Simulation summary

With r2SCAN+rVV10, we obtain for perovskite SrHfO3 with 2 Gd for Sr and 1 Sr vacancy in 8 formula units (lowest arrangement found, stress-free, space group Pm, pseudocubic axes a ≤ b ≤ c) (remark: not checked against measurements; includes local shifts around the defects) a mean Hf polar displacement ⟨ua⟩ of 0.030 Å, an average polar displacement of Hf along b of 0.000 Å, a mean polar off-centring of hafnium along the c axis of 0.033 Å and an ionic polarisation using formal charges of 11.2 μC cm⁻².